Compound	Symmetry	System	Theory	First-step weight loss due to CO2 release [%]
C2 O6 Sr1 Zn1	P-4n2, tetragonal	species: CO2, start: crystal	DFT-r2SCAN	16.1